rev-vdW-DF2 predicts that CH$_{3}$(ads) → CH$_{2}$(ads) + H(ads) on Rh(211) (CH$_{3}$ precoverage 7.5 nm⁻²) (1.07 nm² cell) (remark: this method missed its lab check on clean surfaces' barriers; an adsorbed state may be short-lived; the layer rearranges into a higher form than its reference, and a lower one may exist) has a reverse activation energy relative to the separately adsorbed products of 0.61 eV.
r2SCAN+rVV10//rev-vdW-DF2 predicts that the reaction Si2H6* + Cl* → SiH3SiH2* + HCl* on Ru(0001) precovered with 5.9 Cl per nm² (1.02 nm² cell) (remark: the same calculation in rev-vdW-DF2 missed its lab check on clean surfaces' barriers; an adsorbate has partly split; the barrier may be too high, as the path starts above the reactants' lowest state; a lower path, on which other bonds change too, may exist; the barrier may be too low, as DFT didn't follow the whole path) has a reverse activation energy relative to the separately adsorbed products of 1.56 eV.